Calculations on the band of the O-H stretch of weakly hydrogen-bonded OH bonded to Si (the lower in wavenumber of 2 such; 2 modes per cell) at the reacting site before the step O-H* + HfI4 → O-HfI3* + HI on α-cristobalite SiO2(101) with 4.9 single silanols per nm² (1.6 nm² cell) with r2SCAN+rVV10 (remark: not checked against measurements) yield an infrared intensity (per cell, field normal to the surface) of 37 km/mol.
Calculations on the band of the symmetric C-H stretch of CH3 bonded to Pt (one mode per cell) at the reacting site after the step Pt(MeCp)Me3 → Pt(MeCp)Me2* + Me* on bare Mo(110) (1.1 nm² cell) with r2SCAN+rVV10 (remark: not checked against measurements; other bonds also changed, which the equation doesn't show; the product may have lower forms) yield an infrared intensity (per cell, field normal to the surface) of 28 km/mol.
With rev-vdW-DF2, we obtain for the band of the wag of NH2 bonded to Hf and Si (one mode per cell) at the reacting site after the step N-Hf(NH2)(NMe2)2* + NH3 → N-Hf(NH2)2(NMe2)* + HNMe2 (earlier: Hf(NMe2)4 binds at N-H and loses NMe2 as HNMe2, then NH3 replaces the grafted group's NMe2 with NH2, releasing HNMe2) on β-Si₃N₄(0001) with NH₂ and NH coverages of 6.0 and 6.0 nm⁻² (lateral cell size 1.5 nm²) (remark: not checked against measurements; the product may have lower forms) an infrared intensity (per cell, field normal to the surface) of 26 km/mol.
With r2SCAN+rVV10, we obtain for the band of the Ga-O stretch of O bonded to two Ga and In (mixed with the In-O stretch of O bonded to two Ga and In; one mode per cell) at the reacting site after the step O-GaMe2* + H2O → O-GaMe(OH)* + CH4 (earlier: GaMe3 binds at O-H and loses Me as CH4) on amorphous InGaZnO4 with 6.9 OH per nm² (1.2 nm² cell) (remark: not checked against measurements; one small patch, and a learned potential made the glass; the product may have lower forms) an infrared intensity (per cell, field normal to the surface) of 14 km/mol.
Calculations on the band of the rock of CH3 bonded to O (2 modes per cell) at the reacting site before the step OMe* + H* → MeOH (earlier: MeOH dissociates at a bond to H) on pristine Ir(111) (lateral cell size 1.0 nm²) with rev-vdW-DF2 (remark: not checked against measurements) yield an infrared intensity (per cell, field normal to the surface) of 7.0 km/mol.
Calculations on the band of the antisymmetric deformation of CH3 bonded to Si (2 modes per cell) at the reacting site after the step SiH3CH3(g) → SiH3* + CH3* (at two bonded surface atoms (bare Si and bare Si)) on H-terminated Si(110) (apart from the reaction site) (lateral cell size 1.3 nm²) with DFT-PBEsol (remark: not checked against measurements; the product may have lower forms; rough, from few k-points) yield an infrared intensity (per cell, summed over both in-plane directions) of 27 km/mol.
With rev-vdW-DF2, we obtain for the band of the skeletal bend at Hf bonded to six O (mixed with the skeletal bend at Mo bonded to Cl and five O; Mo-O stretch of O bonded to two Hf and Mo; one mode per cell) at the reacting site after the step O-H* + MoO2Cl2 → O-MoO2Cl* + HCl on hydroxylated (001) surface of monoclinic HfO₂ with 7.6 bridging OH groups per nm² (lateral cell size 1.1 nm²) (remark: not checked against measurements; the product may have lower forms; less sure, as it couples to atoms that were held) an infrared intensity (per cell, field normal to the surface) of 32 km/mol.
With DFT-PBEsol, we obtain for the band of the torsion of CH3 bonded to N (3 modes per cell) at the reacting site after the step Hf(NMe2)4 → Hf(NMe2)3* + NMe2* on Ru(0001), with a quarter layer of O in hcp hollows (2×2) (lateral cell size 1.0 nm²) (remark: not checked against measurements; the product may have lower forms) an infrared intensity (per cell, field normal to the surface) of 4.6 km/mol.